{"compound": "Ga4 Mg1 O7", "space_group": "C2/c", "method": "PBEsol", "total (electronic + ionic) dielectric constant": 22.2}
{"compound": "Co3 Ni1 Rh2", "space_group": "C2/m", "method": "PBEsol", "longitudinal wave velocity of the polycrystalline aggregate [km s⁻¹]": 6.162, "transverse wave speed cT in a polycrystalline solid [km s⁻¹]": 3.387, "elastic-constant Debye temperature TD [K]": 495.9}
{"compound": "Ag1 As2 Ga3 Te2", "space_group": "P-4m2", "system": "with the lattice vectors of AgAl3As2Te2", "method": "r2SCAN", "lowest zone-center optical phonon frequency (negative if imaginary) [cm⁻¹]": 29.30}
{"compound": "Al4 Cu1 Rh3", "space_group": "P4/mmm", "method": "rev-vdW-DF2", "electronic DOS in a window of about ±0.2 eV centered on the Fermi energy [states/eV per atom]": 0.234}
{"compound": "ZnAl4P4S", "space_group": "R3m", "method": "HSE06", "density ρ [g/cm^3]": 2.677, "mean nearest-neighbor separation [Å]": 2.340, "cell parameter a [Å]": 3.867, "lattice constant c [Å]": 47.31, "average distance from the Al site to its 4 nearest neighbors [Å]": 2.362}
{"compound": "Li4 S1 Se3", "space_group": "P3m1", "method": "HSE06", "remark": "without LO-TO splitting", "highest phonon wavenumber at q = 0 (without LO–TO splitting) [cm⁻¹]": 376}
{"compound": "Ba2Zn3CdO6", "space_group": "C2", "method": "AM05", "computed band gap Eg [eV]": 1.22}
{"compound": "B1 In2 Pt2", "space_group": "Immm", "method": "PBEsol", "E_form [eV atom⁻¹]": -0.20}
{"compound": "Ga2Al4N5P", "space_group": "P3m1", "method": "HSE06", "C33 [GPa]": 342.1, "C44 [GPa]": 81.75, "Poisson's ratio νH in the Hill approximation": 0.268, "empirically estimated Vickers hardness [GPa]": 14.26, "longitudinal wave velocity of the polycrystalline aggregate [km s⁻¹]": 8.622, "transverse wave speed cT in a polycrystalline solid [km s⁻¹]": 4.852}
{"compound": "Ga1 Ir2 Mg1", "space_group": "Fm-3m", "method": "HSE12", "lowest zone-center optical phonon frequency (negative if imaginary) [cm⁻¹]": 159.5}
{"compound": "Eu1 I1 O4 Sb2", "space_group": "P4/mmm", "method": "PBEsol", "C13 [GPa]": 34.48, "C33 [GPa]": 79.68, "C44 [GPa]": 32.01, "largest local magnetic moment (spin contribution) [μ_B]": 6.125, "Poisson's ratio νH in the Hill approximation": 0.259, "longitudinal wave velocity of the polycrystalline aggregate [km s⁻¹]": 4.246}
{"compound": "Ag1 In1 Sn1 Ti1", "space_group": "Pmmm", "method": "WC", "remark": "doubtful: it includes the strain energy of another functional's geometry", "E_form [eV atom⁻¹]": -0.14}